Q: What does harmonic transition-state theory on rev-vdW-DF2 give for the reaction SiCl3I* → SiCl3* + I* on Si-terminated TaSi2(10-12) (remark: this method missed its lab check on barriers; the surface itself rearranges)?
A: The log10 of the reverse rate constant in s⁻¹ at 300 °C, per site at unit coverages is -1.8.

Task: estimate the HSE06+D3(BJ)//r2SCAN+rVV10 result for a supported Ni_6 cluster on bare MgO(100) (lowest total energy among the structures sampled, no cluster-surface reaction) (remark: the same calculation in r2SCAN+rVV10 missed its lab check).
Answer: Eb/n relative to isolated gas-phase atoms (positive = bound) 2.44 eV and fragmentation energy into adsorbed clusters of 4 and 2 atoms 1.81 eV

Task: estimate the HSE06-D3(BJ)//r2SCAN+rVV10 result for the reaction AlCl* + F* + HCl(g) → AlCl2* + HF(g) at a top Al atom (originally bonded to 3 F and 3 O) on surface-fluorinated α-Al₂O₃(0001), 10.2 F nm⁻² (after surface restructuring, in a cell of 1.37 nm²) (remark: not checked against measurements; a state may be metastable; the starting site has a lower form; the surface has many rebuilt forms, and lower ones may exist).
Answer: reaction energy of the ligand's uptake 0.27 eV

Q: What does r2SCAN+rVV10 give for the etch step *TiCl3 + *Cl → TiCl4(g) (the Ti is an adatom, and takes Cl from the terrace) on Ti(0001) with 5.1 Cl per nm² on its terrace (1.19 nm² cell) (remark: not checked against measurements; r2SCAN+rVV10's magnetism here may be an artefact)?
A: The kinetic barrier is 0.43 eV, the ETS − E_products(ads) is 0.14 eV and the effective activation energy Ea,eff (largest uphill climb from any state to a later one, desorption included) is 5.52 eV.

Q: What does RPBE//r2SCAN+rVV10 give for the reaction Ga* + 3 F* + 2 Sn(acac)2(g) → Ga vacancy + GaF(acac)2(g) + 2 SnF(acac)(g) at a top Ga atom (originally bonded to 3 F and 2 O) on surface-fluorinated β-Ga₂O₃(010), 11.6 F nm⁻² (periodic surface cell, 1.37 nm² in area) (remark: r2SCAN+rVV10 missed its lab check on which materials etch; the surface is metastable, as it has a lower form)?
A: The ΔE_overall per atom removed is 0.63 eV.

Task: estimate the ωB97M(2)//PBE0-D3(BJ) result for gaseous NiCl2(cod) (cod: 1,5-cyclooctadiene) (remark: a ground state's spin is unsure).
Answer: ΔES–T (E_singlet − E_triplet) -54.9 kJ/mol

Task: estimate the LAK on r2SCAN geometries result for an O atom (bonded to 1 In and 3 Zn at 1.94 to 2.13 Å) in amorphous InGaZnO4 (cooled at 270 K/ps) (defect-free, quenched sample 1) (remark: such values missed their lab check; a learned potential made the glass).
Answer: electric quadrupole coupling constant C_Q of the O-17 nucleus -2.07 MHz

Q: What does r2SCAN give for the Σ5 (210)[001] symmetric tilt grain boundary in β-Sn (remark: this method missed its lab check; r2SCAN puts another bulk phase lower; sensitive to the k-points)?
A: The grain boundary energy is 0.194 J/m2 and the excess volume per unit area is 0.21 Å.

Task: estimate the ωB97M-V/SMD//B3LYP-D4 result for H₃PO₄ attack on a ZrF₃-OZr(OH)₃ cluster representing ZrO₂ with Zr–O bond rupture in aqueous medium (3 additional explicit water molecules, 1 M etchant, pathway in which the metal first binds the incoming group) (remark: this method missed its lab check; includes the metal's uptake of water; the metal may hold too few waters; forms with a further bridge, which can be much lower, were left out).
Answer: ΔG(separated reactants → reactant complex) at 25 °C -94.7 kJ/mol, G(TS1) − G(separated reactants) for Zr–O formation at 25 °C -76.8 kJ/mol, G(first intermediate) − G(separated reactants) at 25 °C (intermediate with the bond intact and a new non-water group on the metal) -137.9 kJ/mol, ΔG(TS2, 2 H transfers) vs. separated reactants at 25 °C -92.7 kJ/mol, second-intermediate free energy referenced to the free reactants (bond not yet broken, entering group other than water bonded to the metal, 25 °C) -136.6 kJ/mol and free-energy change at 25 °C on going from the isolated reactants to the third transition state (formation of the Zr-O bond) -100.4 kJ/mol

Task: estimate the scalar-relativistic LDA result for an isolated pair of neutral N and Nb atoms (lowest electronic state found, head-on collision, by centre-of-mass energy) (remark: not checked against measurements).
Answer: minimum internuclear distance at a collision energy of 1000 eV 0.4167 Å and minimum internuclear distance at a collision energy of 3000 eV 0.2699 Å

Q: What does PBE0-D3(BJ)//ωB97X-D3(BJ) give for the vapor-phase ligand metathesis of AlF₃ with Zn(C₂H₅)₂ giving Al(C₂H₅)F₂ and Zn(C₂H₅)F (remark: not checked against measurements; the saddle lies below the separated products; part of the path wasn't followed, so the barrier may be higher)?
A: The H(TS) − ΣH(isolated reactants) at 298 K for the singlet path is -92.6 kJ/mol.

Q: What does ωB97X-D3(BJ) give for the reactant complex of the gas-phase reaction Hf(CH3O)3Cp + SiH3NHSiH3 → Hf(N(SiH3)2)(CH3O)3 + CpH (singlet; second reactant: a molecular model of an imide bridge; surface modeled: silicon nitride)?
A: The entropy difference ΔS vs. free reactants (298 K, 1 bar) is -236.3 J/(mol K), the bond length d_O–Si of the additional bond between the two reacting species is 2.00 Å, the Mayer bond order (MBO) of the additional O–Si bond linking the reactants is 0.45 and the Hirshfeld charge of the first reactant fragment is 0.10 e.

Task: estimate the binary-encounter-Bethe (BEB) theory on Hartree-Fock orbitals with an ωB97M-V threshold result for gaseous Se(CF3)2 (name: bis(trifluoromethyl)selenium) (remark: not checked against measurements).
Answer: electron-impact TICS at 12 eV 0.232 Å², electron-impact TICS at 15 eV 0.739 Å², electron-impact TICS at 20 eV 1.84 Å², electron-impact TICS at 30 eV 4.99 Å², electron-impact TICS at 50 eV 8.82 Å² and electron-impact TICS at 70 eV 10.4 Å²

Q: What does r2SCAN give for Oᵢ in TiAl₃ (I4/mmm) (at 1 bar O₂, assuming no compound formation) (remark: not checked against measurements; beyond the dilute limit, so only a formal value)?
A: The log10 of the equilibrium concentration of dissolved O in atoms per host atom at 100 °C is 26.0, the log10 of the equilibrium concentration of dissolved O in atoms per host atom at 400 °C is 12.6 and the log10 of the equilibrium concentration of dissolved O in atoms per host atom at 800 °C is 6.5.

Q: What does ωB97M-V//ωB97X-D3(BJ) give for electron-impact ion-pair formation from gas-phase NiCl₂(C₂H₄) giving NiCl(C₂H₄)⁺ and Cl⁻ (remark: not checked against measurements)?
A: The thermochemical reaction threshold ΔE(0 K) is 7.71 eV.

Task: estimate the r2SCAN result for an In atom (bonded to 6 O; 3.95 Å from the defect) at interstitial H (charge +1; as a hydroxyl; nearest metals Ga at 2.4 Å, Ga at 2.5 Å, In at 2.7 Å, Ga at 2.8 Å and Ga at 3.0 Å) in indium gallium oxide (amorphous, 1 In per 5 Ga) (remark: not checked against measurements; a learned potential made the glass; without the cell's charged background, about 0.2 eV higher per unit of positive charge; with the core hole its sign may differ).
Answer: initial-state In 1s core-level shift (CLS) from the mean In binding energy in the defect-free film -0.06 eV and In 1s BE shift (initial state only, same atom, defective minus pristine) -0.01 eV

Task: estimate the r2SCAN result for Ni on Ti's site in rock-salt TiC (Fm-3m) (remark: not checked against measurements).
Answer: isotropic elastic dipole (positive for lattice expansion) -4.8 eV

Q: What does ωB97M-V//ωB97X-D3(BJ) give for the dissociation of gaseous CH₂FCF₂⁺ into C₂HF₃ and H⁺ (parent molecule: 1,1,2-trifluoroethyl radical) (remark: not checked against measurements)?
A: The fragmentation energy at 0 K is 7.06 eV.

Task: estimate the PBEsol result for the band of the bend of OH bonded to Si (mixed with the rock of CH3 bonded to N; one mode per cell) at the reacting site after the step O-H* + Hf(NEtMe)4 → O-Hf(NEtMe)3* + HNEtMe on dimerized Si(100)-(2×1) slab with one Si–OH and one Si–H bond per dimer (all Si–OH on the same side of the row) (computational cell 1.2 nm² in area) (remark: not checked against measurements; the product may have lower forms).
Answer: integrated IR absorption intensity per cell, polarised along the surface normal 21 km/mol

Q: What does HSE06-D3(BJ)//r2SCAN+rVV10 give for the reaction Ge (adatom) + Si (top layer) → Ge (top layer) + Si (adatom) (an adatom's exchange into the top layer) on clean Si0.5Ge0.5(001)-2×1, strained to the lattice of Si (−2.0%) (2.36 nm² cell) (remark: not checked against measurements; one random arrangement of the alloy)?
A: The ΔE‡ is 1.28 eV and the barrier for the reverse reaction is 1.00 eV.

Q: What does transition-state theory on r2SCAN+rVV10 give for the reaction O-H* + HfCp2Cl2 → O-Hf(C5H5)2Cl* + HCl (HfCp2Cl2 = dichlorobis(cyclopentadienyl)hafnium) at a full inhibitor layer of (dimethylamino)trimethylsilane (bound by SiMe3(NMe2) + H* → SiC3H9* + C2H7N; 2.5 per nm²), less one molecule per cell, on amorphous HfO₂ film surface with an areal OH density of 6.7/nm² (1.19 nm² slab cell, gas phase at 10 Pa) (remark: not checked against measurements; from a constrained structure, not a true saddle; one patch of a glass that a learned potential made; with estimated vibrations)?
A: The Ea(from adsorbed state, 250 °C) in the Arrhenius rate law is 1.39 eV, the base-10 logarithm of the Arrhenius A factor for reaction from the adsorbed precursor state in s⁻¹ at 250 °C is 13.4, the log10[k(250 °C)/s⁻¹] for the adsorbed precursor state reacting is 0.1 and the log10 of the probability of reaction per gas-surface collision at 250 °C is -8.4.

Q: What does r2SCAN+rVV10 give for the (0001) surface of β-Si₃N₄ bearing 6.0 OH and 6.0 NH per nm², after 4.0 OH per nm² were replaced by Cl (periodic surface cell, 1.50 nm² in area) (remark: the starting surface has a lower form)?
A: The change in vacuum level on surface modification, aligned to the potential in the slab interior is -0.15 eV.

Task: estimate the rev-vdW-DF2 result for the dissociation of Al(CH₃CH(CH₂)CH₃)2(Me-amd)* into Al(CH₃CH(CH₂)CH₃)(Me-amd)* and CH₃CH(CH₂)CH₃* on Al/Ir-terminated IrAl(110) (Me-amd: N,N'-dimethylacetamidinate).
Answer: transition-state Al–C bond length for the bond being broken 2.72 Å, ν‡ (magnitude of the imaginary frequency, fixed slab) 14 cm-1, Bader charge on the adsorbate in the transition state (net) 0.18 e and ΔZPE‡ (forward) 0.02 eV

Task: estimate the r2SCAN+rVV10 result for (Ga, Ta) co-doped monoclinic HfO₂ (P21/c) with 12.5% Ga and 12.5% Ta on the cation sites (fully relaxed, single Hf₂₄Ga₄Ta₄O₆₄ SQS).
Answer: effective coordination number of Ga 5.3, average length of bonds to Ga 1.991 Å, effective coordination number of Hf 6.6, average length of bonds to Hf 2.116 Å, effective coordination number of Ta 6.4 and average length of bonds to Ta 2.031 Å